DFT results

With AM05, we obtain for Cl9 Cs4 In2 Se1 (Cm, no. 8) (closely spaced dopants) (remark: doubtful: it includes the strain energy of another functional's geometry) an E(pair) − E(isolated defects) of -2.397 eV.